DFT results

- amorphous oxide with a metal composition of In:Ga:Zn = 2:1:1, In atom (bonded to 6 O at 2.11 to 2.44 Å) (the higher in coupling of 2 such), pristine, quenched model 4: LAK on r²SCAN geometries (remark: such values missed their lab check, which had only other elements; a learned potential made the glass) QCC C_Q for In-115 52 MHz
- H-terminated Si(100)-(2×1), one H per surface dimer atom, reaction Si-H* + SiCl4 → Si-SiCl3* + HCl, in-plane cell area 1.18 nm², pressure of the gas 10 Pa: transition-state theory on r²SCAN+rVV10 (remark: this method missed its lab check on sticking probabilities; an upper limit; other bonds change too; with estimated vibrations) lg(A/s⁻¹) for the forward reaction of the adsorbed reactant, T = 250 °C 12.0, log10 of the surface reaction rate constant relative to the adsorbed state, k in s⁻¹, T = 250 °C -6.9
- gas-phase ion-pair formation e⁻ + Ta(O)H(OiPr)2 → TaH(OiPr)2⁺ + O⁻ + e⁻: ωB97M-V//ωB97X-D3(BJ) (remark: not checked against measurements) 0 K thermochemical threshold energy 12.78 eV
- H transfer from adsorbed acac to the Ru(10$\bar{1}$1) surface to form adsorbed CH$_{3}$C(O)CHC(CH$_{2}$)O, acac: acetylacetonate: harmonic transition-state theory on r²SCAN+rVV10//rev-vdW-DF2 (remark: the same calculation in rev-vdW-DF2 missed its lab check on barriers) lg(k$_{fwd}$/s⁻¹) at 200 °C 12.3, lg(k$_{fwd}$/s⁻¹) at 300 °C 12.4, lg(k$_{fwd}$/s⁻¹) at 400 °C 12.5, lg(k$_{rev}$/s⁻¹) at 300 °C, site-normalised, unit coverages 6.2
- two-atom system of uncharged Mn and Bi in free space, lowest state found, head-on (180° c.m. scattering), c.m. energies: scalar-relativistic Hartree-Fock (remark: not checked against measurements; lacks spin-orbit coupling, which matters here) internuclear separation at closest approach for E = 1 eV 2.387 Å, internuclear separation at closest approach for E = 3 eV 2.139 Å, internuclear separation at closest approach for E = 10 eV 1.811 Å, internuclear separation at closest approach for E = 30 eV 1.501 Å, internuclear separation at closest approach for E = 100 eV 1.188 Å, internuclear separation at closest approach for E = 300 eV 0.911 Å
- hydrogen interstitial near the heterointerface of an amorphous Hf$_{0.5}$Zr$_{0.5}$O$_{2}$ film on amorphous SiO$_{2}$, d = 1.3 Å from interface 1 into a-SiO$_{2}$, bonding: 1 O (q = +1), 1 Si (q = -1), E$_{F}$ = VBM of a-Hf$_{0.5}$Zr$_{0.5}$O$_{2}$, reference: molecular H$_{2}$: HISS (remark: one site in one model; its depth differs with its charge; not checked against measurements) formation energy (q = -1) 4.85 eV
- α-cristobalite SiO2(101) with 4.9 single silanols per nm², after replacing 3.7 OH per nm² by Cl, reaction OH(surface) + 1/2 Cl2(g) → Cl(surface) + 1/2 O2(g) + 1/2 H2(g), 1.63 nm² cell: rev-vdW-DF2//r²SCAN+rVV10 (remark: not checked against measurements) average ΔE of reaction over the coverage range from zero to the present coverage 1.74 eV
- polar dissociation of [GaBr$_{3}$]2(g) into GaBr$_{3}$⁺ and GaBr$_{3}$⁻ by electron impact: PBE0-D3(BJ)//ωB97X-D3(BJ) (remark: not checked against measurements) 0 K thermochemical threshold energy 9.12 eV
- low-density amorphous InGaZnO$_{4}$ (5.53 g/cm³), O atom (neighbours Ga at 1.82 Å (which has 4 O), Zn at 1.99 Å (5 O), In at 2.09 Å (5 O); 2.48 Å from the defect) at an O vacancy holding one H (charge +1; as H on metal; the missing O was bonded to 1 In and 2 Ga; nearest metals Ga at 1.7 Å, In at 2.2 Å, Ga at 2.5 Å, Zn at 3.0 Å and Ga at 3.5 Å): r2SCAN (remark: not checked against measurements; a learned potential made the glass; without the cell's charged background, about 0.2 eV higher per unit of positive charge; with the core hole its sign may differ) initial-state ΔBE(O 1s) vs. the O mean in the defect-free film 0.11 eV, O 1s BE shift (initial state only, same atom, defective minus pristine) 0.60 eV
- TiN(111), with a full layer of O in the places of the next N, and H on one O in three, N atom (in C6H18HfN3; bonded to 2 C and Hf; one of 3 alike) of the adsorbed product of the step O-H* + Hf(NMe2)4 → O-Hf(NMe2)3* + HNMe2, coverage 1.08 per nm²: r²SCAN ΔSCF on r²SCAN+rVV10 geometries (remark: not checked against measurements; an idealized termination; the product may have lower forms) N 1s XPS binding energy shift due to initial-state effects, relative to N attached to 2 C and Hf in TDMAH vapor, with the surface's pre-adsorption work function added 0.37 eV
- a regular In-O bond near the interface of amorphous Al2O3 on amorphous InGaZnO4, 3.3 Å into the amorphous InGaZnO4 from interface 2, total charge 0, reaction: In-O + H2 → In-H + H-O: r2SCAN (remark: one path at one site in one model; may include a change elsewhere in the stack; not checked against measurements) initial-state energy on the reaction path, measured from the bare neutral site and isolated H$_{2}$ 0.26 eV, E$_{TS}$ − E(site⁰) − E(H$_{2}$, gas) 1.27 eV
- wurtzite Al$_{0.67}$Sc$_{0.33}$N containing 16.7 at.% gallium relative to total cations, (0001) growth plane, -2% biaxial strain, disorder represented by a single quasi-random Al$_{24}$Sc$_{16}$Ga$_{8}$N$_{48}$ supercell: r²SCAN+rVV10 cell volume divided by the number of cation sites 22.96 Å3, c-to-a ratio 1.611, mean u parameter 0.3824, in-plane film stress, averaged over the two in-plane directions (tensile > 0) -6.4 GPa
- tetragonal CuAl$_{2}$ (copper dialuminide) (No. 140), free-standing 0.57 nm thick (110) film, 5-layer slab, Al-terminated on both sides, outermost Al–Al interlayer spacing 1.35 Å before relaxation, ordered Cl adlayer on the top surface at 4.9 atoms/nm²: PBEsol on rescaled r²SCAN geometries (remark: not checked against measurements) energy of adsorption per chlorine atom from 1/2 Cl$_{2}$, negative when bound, neglecting zero-point vibrations -2.45 eV
- w-AlN with 12.5% O on the anion sublattice and 4.17% compensating vacancies on the cation sublattice, stress: 0, cell: Al$_{46}$N$_{42}$O$_{6}$, polarization switching: homogeneous, path: via layered hexagonal: HSE06 on r²SCAN+rVV10 geometries calculated E$_{g}$ (at the transition state) 4.75 eV
- hydrogenated amorphous silicon carbon nitride (SiCN:H) with 39 at.% H (model composition Si$_{36}$N$_{22}$C$_{28}$H$_{54}$), reaction Si-CH3 + H2O → Si-OH + CH4 of one molecule with one Si-CH3 bond, 3 typical bonds, averaged: r²SCAN+rVV10 (remark: barely checked against measurements; the glass is a bond-switching model; probably about 0.2 eV too low, to judge by coupled cluster on molecules) transition-state energy relative to the gas-phase molecule and pristine glass 1.84 eV, activation energy E$_{a}$ from the lowest-energy pre-reaction state at the bond 2.39 eV
- beta-silicon nitride (No. 176), Hf incorporated on the Si sublattice, defect charge q = 0, orientation-averaged: HSE06 (partly with r²SCAN force constants) + T-matrix and Boltzmann transport (remark: the same calculation in r2SCAN missed its lab check; this method makes the pure crystal's conductivity far too high; a defect's relative effect may be much too large) defect concentration n$_{d}$ that lowers κ$_{L}$ by 10% at room temperature 1.4e+18 cm^-3, defect concentration n$_{d}$ that lowers κ$_{L}$ by 50% at room temperature 2.6e+19 cm^-3
- 8-formula-unit SrTiO$_{3}$ perovskite supercell with 5 Sn substituted for Ti, one SQS supercell relaxed to zero stress, P1 symmetry, pseudocubic a ≤ b ≤ c: PBEsol on r²SCAN+rVV10 geometries (remark: not checked against measurements; its symmetry isn't settled) mean Z*$_{aa}$(Sr) 2.51 e, avg. Sr Born effective charge (BEC, bb component) 2.54 e, average Born effective charge of Sr along the c axis 2.58 e, mean Z*$_{aa}$(Ti) 6.24 e, avg. Ti Born effective charge (BEC, bb component) 6.23 e, average Born effective charge of Ti along the c axis 5.79 e
- amorphous oxide with a metal composition of In:Ga:Zn = 1:1:4, O atom (bonded to 1 In, 1 Ga and 2 Zn at 1.84 to 2.37 Å), pristine, quenched model 2: r²SCAN with semicore states (remark: such values missed their lab check; a learned potential made the glass) ¹⁷O QCC (C_Q) 3.11 MHz
- gadolinium- and silicon-doped Pca2_1 HfO$_{2}$ with the two dopants on 6.25% and 3.12% of the cation sites respectively and 1.56% of the O sites vacant for charge compensation, stress-free, one SQS (Hf$_{29}$Gd$_{2}$SiO$_{63}$), homogeneous switching, polar layers become spacers and spacers become polar: r²SCAN+rVV10 (remark: includes an atom's hop to another site; the band's highest image may be no saddle; another path to the same state is lower; 4f levels left out) volume per cation at the transition state 36.21 Å3, calculated E$_{g}$ (at the transition state) 4.74 eV
- a-HfAl$_{2}$O$_{5}$, reaction Al-O + NH3 → Al-NH2 + H-O of one molecule with one Al-O bond, at one 1.79 Å bond picked as typical, with the attacked Al bonded to 4 O, and the leaving O to 1 Al and 2 Hf at angles of 120° and 128° to the bond, at the transition state: r²SCAN+rVV10 (remark: a learned potential made the glass; other bonds change too; the attacked bond doesn't fully break; a higher saddle may lie on the way) net charge on the attacked Al by Bader partitioning 2.50 e, q$_{Bader}$(leaving O) -1.39 e, AIM charge on the nitrogen atom from the reactant molecule -1.53 e, partial charge (Bader) on the transferred H 0.60 e
- amorphous HfO$_{2}$ with 6.7 OH/nm², reaction [C6H5S]* + Hf(NMe2)4 → NMe2* + [C6H5S]Hf(NMe2)3 (Hf(NMe2)4 = tetrakis(dimethylamido)hafnium) at a full inhibitor layer of benzenethiol (bound by PhSH + OH* → C6H5S* + H2O; 4.2 per nm²), less one molecule per cell,, in-plane cell area 1.19 nm², pressure of the gas 10 Pa: transition-state theory on optB88-vdW//r²SCAN+rVV10 (remark: not checked against measurements; one patch of a glass that a learned potential made; the separated products may be too high; with estimated vibrations) lg(k$_{des}$/s⁻¹) for gaseous product desorption, T = 250 °C 12.8
- gaseous Ti(OH)4, name: tetrahydroxotitanium: binary-encounter-Bethe (BEB) theory on Hartree-Fock orbitals with an ωB97M-V threshold (remark: not checked against measurements; Hartree-Fock's electronic state may differ from DFT's) ⟨σ$_{ion}$ v⟩ for Maxwellian electrons at kT_e = 2 eV 1.2e-16 m³/s, ⟨σ$_{ion}$ v⟩ for Maxwellian electrons at kT_e = 3 eV 1.2e-15 m³/s, ⟨σ$_{ion}$ v⟩ for Maxwellian electrons at kT_e = 5 eV 9.6e-15 m³/s, ⟨σ$_{ion}$ v⟩ for Maxwellian electrons at kT_e = 10 eV 5.8e-14 m³/s
- intermediate complex in the ligand exchange CuI + AlCl3 → CuCl + AlCl2I in the gas phase, spin singlet, original and newly formed bonds coexisting: ωB97X-D3(BJ) d(Al–I) for the bond formed by the reaction 2.64 Å, aluminum-iodine bond order from Mayer analysis for the bond that the reaction forms 0.68
- a-HfO$_{2}$ on a-SiO$_{2}$, Si atom (bonded to 4 O at 1.57 to 1.74 Å; 2.2 Å from the defect's centre; 1.6 Å into the amorphous SiO2 from the interface) at an O vacancy (charge +2; 3.1 Å into the amorphous SiO2 from the interface) in a stack: PBEsol ΔSCF on HSE06 geometries (remark: atoms' shifts narrowly missed their lab check; one small model of the interface; includes a wider rearrangement of the stack; the frozen core made Si's shifts 12% too large in test molecules; not converged with the cell's size) change in the same atom's Si 2p binding energy on introducing the defect 0.26 eV, initial-state contribution to the Si 2p core-level shift relative to the same atom without the defect 0.28 eV
- 4H-SiC (P63mc), interstitial C next to interstitial N, 4H polytype, charge -1, on the C site with 4 Si at 1.89 Å, atom: Si with 1 N at 1.71 Å and 3 C at 1.72 to 1.83 Å, 1.7 Å from the defect: r2SCAN ground-state q$_{Bader}$(Si) 2.86 e, change in Si Bader charge relative to the perfect crystal 0.13 e
- rutile TiO2 with 4 interstitial H and 1 Ti vacancy in 16 formula units, lowest arrangement found, stress-free, space group C2/m, the ideal rutile cell's axes a ≤ b: r²SCAN+rVV10 (remark: not checked against measurements; functionals disagree on whether it's polar; undoped rutile TiO2 comes out much too soft; includes local shifts around the defects) ionic contribution to the polarization based on formal charges 0.0 μC cm⁻²
- single Rh adatom at an A-type step on Rh(111) with 50% Sb in the edge row, at every other site: PBEsol (remark: the adatom is metastable, as it's lower once it enters or rearranges the surface; the added element's arrangement is assumed) distance to the nearest Rh atom at the step's foot 2.53 Å, Bader net atomic charge at the bottom of the step -0.08 e, Hirshfeld local magnetic moment magnitude at the bottom of the step 0.00 μB
- gas-phase reaction TiH(OMe)3 → Ti(OMe)2 + MeOH: CCSD(T)//PBE0-D3(BJ) (remark: not checked against measurements) 298 K reaction enthalpy 282.3 kJ/mol
- gaseous NiMe2, name: dimethylnickel: B2GP-PLYP-D3(BJ)//ωB97X-D3(BJ) (remark: a ground state's spin is unsure) ΔE$_{elec}$(singlet − triplet) -0.52 eV
- an adlayer of SiF on Si-terminated C49-TiSi2(021) (axes a < c < b), 1.36 nm² cell: optB88-vdW//rev-vdW-DF2 (remark: not checked against measurements) mean energy of formation per adspecies at a surface density of 0.7 nm⁻², relative to HF(g), SiH$_{4}$(g) and H$_{2}$(g) -1.68 eV, mean energy of formation per adspecies at a surface density of 2.2 nm⁻², relative to HF(g), SiH$_{4}$(g) and H$_{2}$(g) -1.63 eV, mean energy of formation per adspecies at a surface density of 3.7 nm⁻², relative to HF(g), SiH$_{4}$(g) and H$_{2}$(g) -1.49 eV, mean energy of formation per adspecies at a surface density of 11.1 nm⁻², relative to HF(g), SiH$_{4}$(g) and H$_{2}$(g) -1.24 eV
- aqueous cleavage of the B-N bond of B(NH2)(OH)-NHB(NH2)2 (a cluster model of boron nitride) by HF with H3O⁺, associative mechanism, 3 additional explicit waters, preformed etchant complex at 1 mol/L: ωB97M-V/C-PCM//B3LYP-D4 (remark: this method missed its lab check; the change with temperature is unreliable; probably overstates the barrier, as another protonated group would leave first; rough, as its top isn't a saddle) log10 of the reaction rate per bond in 1/s from the Eyring equation at 80 °C with the preassociated etchant complex at 1 M 1.7
- gas-phase reaction SiBr2I2 → SiBr2 + I2: transition-state theory on r²SCAN-D4//PBE0-D3(BJ) with Lindemann falloff (remark: the same calculation in ωB97M-V missed its lab check on main-group rates; the saddle lies below the separated products) log10(k$_{uni}$/s⁻¹) at 300 °C, 100 Pa N$_{2}$ buffer gas -11.5